BiCa (space group C2/m, monoclinic) was studied in DFT-r2SCAN, where its formation enthalpy equals -0.86 eV atom⁻¹. Within r²SCAN+rVV10, AsCaCdF (space group P4/nmm, tetragonal) is found to have a formation enthalpy of -1.99 eV atom⁻¹. Within DFT (LDA), Ga3Y (space group Pm-3m, cubic) is found to have a formation enthalpy of -0.58 eV atom⁻¹. Co3La2Si5 (space group Ibam, orthorhombic) was studied in DFT-r2SCAN, where its formation enthalpy equals -0.62 eV atom⁻¹. Within DFT-r2SCAN, BHf6Sb2 (space group P-62m, hexagonal) is found to have a formation enthalpy of -0.57 eV atom⁻¹. RbBeNbO4 (space group P31c) was studied in DFT-r2SCAN, where its formation enthalpy equals -2.74 eV atom⁻¹. B2 AlSc was studied in DFT-r2SCAN, where its formation enthalpy equals -0.47 eV atom⁻¹. Within DFT-r2SCAN, O6PbTaY (space group C2/c, monoclinic) is found to have a formation enthalpy of -2.60 eV atom⁻¹. CoReV2 (space group P4_2/mmc, tetragonal) was studied in DFT-r2SCAN, where its formation enthalpy equals -0.15 eV atom⁻¹. Within DFT-r2SCAN, Be3SiV2 (space group R-3m, rhombohedral) is found to have a formation enthalpy of -0.46 eV atom⁻¹. Within DFT-r2SCAN, NiPTa4 (space group P4/nbm, tetragonal) is found to have a formation enthalpy of -0.63 eV atom⁻¹.